Q: What does optB88-vdW//rev-vdW-DF2 give for the dissociation step *CH2C(C)CC → *CH2CCC + *C on the (0001) facet of Ru (remark: not checked against measurements)?
A: The ΔE_rxn (species adsorbed separately) is -0.17 eV.